DFT results

According to r²SCAN on HSE06 geometries, a complex of Cl substituting for O and N substituting for O in monoclinic ZrO2 (charge +3, spin 1/2, on the O site with 3 Zr at a mean 2.09 Å and the O site with 3 Zr at a mean 2.09 Å, about C1 symmetry, nucleus: Zr with 6 O at 2.07 to 2.34 Å and 1 N at 2.26 Å, 2.26 Å from the atom with the most spin) has a ⁹¹Zr quadrupole coupling constant C_Q of 30.1 MHz and a site spin magnetisation (Voronoi-cell integration) of -0.005 electrons.
At the HSE06 level, a complex of Sr substituting for Hf and W substituting for Hf in ordered Hf0.5Zr0.5O2 in Pc (polar orthorhombic phase, Hf and Zr in alternate (001) planes, charge -2, spin 1, about C1 symmetry, nucleus: Zr with 7 O at 2.04 to 2.25 Å, 3.43 Å from the atom with the most spin) (remark: not checked against measurements) shows a ⁹¹Zr quadrupole coupling constant C_Q of 18.7 MHz and a η of 0.72.